First-principles data

Q: What does r2SCAN give for hexagonal Al5PdY3 [#189]?
A: The ρλ figure of merit along the worst transport axis is 27.0 ×10⁻¹⁶ Ω m².

Task: estimate the r2SCAN result for orthorhombic GaZn2Ir2NiZr3 [#38].
Answer: ρλ figure of merit along the worst transport axis 25.5 ×10⁻¹⁶ Ω m²

Task: estimate the r2SCAN result for tetragonal InMgLa2 [#123].
Answer: ρλ figure of merit along the worst transport axis 23.0 ×10⁻¹⁶ Ω m²

Task: estimate the r2SCAN result for tetragonal Zn3Ag2Hf [#123].
Answer: ρλ figure of merit along the worst transport axis 23.3 ×10⁻¹⁶ Ω m²

Q: What does r2SCAN give for orthorhombic Nb5Zr [#65]?
A: The ρλ figure of merit along the worst transport axis is 8.50 ×10⁻¹⁶ Ω m².

Task: estimate the r2SCAN result for tetragonal ordered TaW0.2Mo0.8 [#123].
Answer: ρλ figure of merit along the worst transport axis 11.2 ×10⁻¹⁶ Ω m²

Q: What does r2SCAN give for HfTaB4 [Immm]?
A: The ρλ figure of merit along the worst transport axis is 10.3 ×10⁻¹⁶ Ω m².

Q: What does r2SCAN give for orthorhombic Cu4Ca3Si4 [#71]?
A: The ρλ figure of merit along the worst transport axis is 23.8 ×10⁻¹⁶ Ω m².

Task: estimate the r2SCAN result for hexagonal Zn3Mg4 [#191].
Answer: ρλ figure of merit along the worst transport axis 12.4 ×10⁻¹⁶ Ω m²

Task: estimate the r2SCAN result for hexagonal Al2Ni3Y [#191].
Answer: ρλ figure of merit along the worst transport axis 20.3 ×10⁻¹⁶ Ω m²

Q: What does r2SCAN give for AuSb2As [Pmm2]?
A: The ρλ figure of merit along the worst transport axis is 15.2 ×10⁻¹⁶ Ω m².

Task: estimate the r²SCAN+rVV10 result for PtTe2 [R-3m].
Answer: ρλ figure of merit along the worst transport axis 39.8 ×10⁻¹⁶ Ω m²

Task: estimate the r2SCAN result for rhombohedral AlHf2C [#166].
Answer: ρλ figure of merit along the worst transport axis 61.1 ×10⁻¹⁶ Ω m²

Q: What does r2SCAN give for BaLa2MnN4 [Cmcm]?
A: The ρλ figure of merit along the worst transport axis is 768 ×10⁻¹⁶ Ω m².

Q: What does r2SCAN give for tetragonal InRu2Si [#123]?
A: The ρλ figure of merit along the worst transport axis is 16.5 ×10⁻¹⁶ Ω m².

Task: estimate the r2SCAN result for tetragonal AlFe5Hf4 [#123].
Answer: ρλ figure of merit along the worst transport axis 107 ×10⁻¹⁶ Ω m² and spin polarization P of the electric current 11 %

Task: estimate the r2SCAN result for orthorhombic Sn4La [#74].
Answer: ρλ figure of merit along the worst transport axis 21.7 ×10⁻¹⁶ Ω m²

Q: What does r2SCAN give for orthorhombic Ga11Ca3 [#71]?
A: The ρλ figure of merit along the worst transport axis is 21.2 ×10⁻¹⁶ Ω m².

Q: What does r2SCAN give for tetragonal CuAgOTe [#129]?
A: The ρλ figure of merit along the worst transport axis is 97.6 ×10⁻¹⁶ Ω m².

Q: What does r2SCAN give for tetragonal Al7AuCa2 [#99]?
A: The ρλ figure of merit along the worst transport axis is 132 ×10⁻¹⁶ Ω m².

Q: What does r2SCAN give for monoclinic Zn2Pd8Ti [#12]?
A: The ρλ figure of merit along the worst transport axis is 23.5 ×10⁻¹⁶ Ω m².

Q: What does r2SCAN give for tetragonal Au5GeSb4 [#139]?
A: The ρλ figure of merit along the worst transport axis is 9.58 ×10⁻¹⁶ Ω m².

Q: What does r2SCAN give for orthorhombic Au6Cu5Pd [#71]?
A: The ρλ figure of merit along the worst transport axis is 10.6 ×10⁻¹⁶ Ω m².

Q: What does r2SCAN give for Pd4CuIn [C2/m]?
A: The ρλ figure of merit along the worst transport axis is 12.8 ×10⁻¹⁶ Ω m².